First-principles data

HgCd₂S₂Te (space group P3m1) by PET-MAD-S 1.6 (machine-learned potential) -> Voigt–Reuss–Hill shear modulus 14.63 GPa, Hill Young's modulus EH 39.94 GPa, stiffness matrix element C11 70.40 GPa, stiffness matrix element C12 41.42 GPa, stiffness matrix element C13 35.44 GPa, stiffness matrix element C33 79.79 GPa
AlSnTe3 (space group P-31m), -1% biaxial strain in the (0001) plane by r2SCAN+rVV10 -> volume 31.8 Å3/atom